{"compound": "As2 B4 Ga1 P2 Sb1", "space_group": "P1", "method": "HSE06", "mean interatomic distance between arsenic and its 3 nearest neighbouring atoms [Å]": 2.088}
{"compound": "As1 Bi1 Ni2 P1 Sb1", "space_group": "P21", "method": "r2SCAN", "mean interatomic distance between arsenic and its 3 nearest neighbouring atoms [Å]": 2.384, "mean interatomic distance between phosphorus and its 3 nearest neighbouring atoms [Å]": 2.357}